Simulation summary

Task: estimate the DFT (PBEsol) result for RbK₂H₂F (I4/mmm) (biaxial ε_∥ = +1.5%, (001) plane).
Answer: frequency of the lowest Γ-point optical mode (negative values denote imaginary frequencies) 61.46 cm⁻¹, ⟨ε_∞⟩ 2.580, static refractive index n(0) averaged over directions 1.606 and birefringence n_∥ − n_⊥ relative to the optic axis 0.001

Q: What does r2SCAN meta-GGA give for KAgF₂ (P6₃/mmc) (biaxial ε_∥ = -1.5%, (112̄0) plane)?
A: The strain perpendicular to the (112̄0) plane is 2.010 %.

Task: estimate the CHGNet 0.3.0 (machine-learned potential) result for Sr₆AsN (C2/m) (-2% [100] uniaxial strain) (remark: without LO-TO splitting).
Answer: highest optical phonon frequency at Γ 182 cm⁻¹

Task: estimate the HSE06+BSE result for rutile-type zirconia (at p = 6 GPa).
Answer: E_B of the lowest-lying direct exciton 0.390 eV and n_BSE(589 nm) 2.268
In the lab, ZrO2 (phase not stated) at ambient pressure shows a refractive index of 2.1 (at 633 nm).